Mg4Pd2Ag3 (P-3m1), (10-10) surface, 15.6 Å film by AM05 → density of states within about 0.2 eV of the Fermi level 0.369 states/eV per atom
V2PdS2Se4 (C2/m) by hybrid DFT (HSE06) → calculated band gap 0.00 eV